Simulation summary

A neutral H interstitial (H_i) in Cl3CrRb [C2/c] (pure-element reservoirs, 40-atom supercell) was studied in r2SCAN meta-GGA (remark: not the ground state), where its E_form equals 0.83 eV.